DFT results

formula	case	functional	remark	vertical ionization energy [eV]	adiabatic ionization energy [eV]
gaseous SiH3Me	name: methylsilane	B2GP-PLYP-D3(BJ)//ωB97X-D3(BJ)	not checked against measurements	11.65	10.35